Calculated properties

## low-density a-InGaZnO4 (4.75 g/cm³) with interstitial H, -1 charge state, H–Ga and H–Zn bond lengths 1.72 and 1.73 Å, shortest H···O distance 2.73 Å
r2SCAN results
remark: a learned potential made the glass; this method's wavenumbers just missed their lab check
highest harmonic vibrational frequency of H: 1506 cm⁻¹
q_Bader(H): -0.47 e